r2SCAN+rVV10 predicts that perovskite-type BaTiO$_{3}$ with 1 Mg on the Ti sublattice and 1 vacancy on the O sublattice per 8 formula units (lowest in energy of the arrangements tried, relaxed to σ$_{ij}$ = 0, Cm space group) (remark: not checked against measurements) has a largest deviation of O from its ideal lattice site of 0.14 Å.